We ran transition-state theory on optB88-vdW//r2SCAN+rVV10 on the reaction O-[C3H9Si]* + Hf(NMe2)4 → O-Hf(NMe2)3* + [C3H9Si]NMe2 (Hf(NMe2)4 = tetrakis(dimethylamido)hafnium) at a full inhibitor layer of (dimethylamino)trimethylsilane (bound by SiMe3(NMe2) + H* → SiC3H9* + C2H7N; 3.0 per nm²), less one molecule per cell, on hydroxylated m-ZrO₂(1̄11) with 4.5 × 10¹⁴ bridging OH/cm² (at a gas pressure of 10 Pa, in a 1.33 nm² simulation cell) (remark: not checked against measurements; from a constrained structure, not a true saddle; with estimated vibrations) and found that its log10 of the rate constant of the reaction from the adsorbed state in s⁻¹ (250 °C) is -5.6.
When AlEt3 adsorbed on bare amorphous InGaZnO4 (coverage 0.86 per nm², intact) is calculated with r2SCAN+rVV10 (remark: not checked against measurements; one small patch, and a learned potential made the glass; counts from the monomer, though the vapour can be largely dimers; at best metastable, as a reacted form is lower in r2SCAN+rVV10), the adsorption energy (negative if bound) is -2.79 eV.